First-principles data

MoRu3 (space group P-6m2), B_i / DFT (r2SCAN) / E_bind (single B interstitial) -0.18 eV / change in cell volume induced by one extra boron atom 8.2 Å3 / change in total magnetization of the cell upon insertion of one B atom 0.00 Bohr magnetons
Cu2IrO5 (space group C2/c), (31-4) slab / DFT (r2SCAN) / surface energy 0.91 J/m2